Computed values

Formula  Symmetry  Functional  Remark  Mixing enthalpy with respect to P4/mmm CrRh and P4/mmm CrIr [meV/atom]
Cr4Ir3Rh  I4/mmm, no. 139  PET-OMat-S (machine-learned potential)  doubtful: the cell and its end members may not have kept one structure  -2.549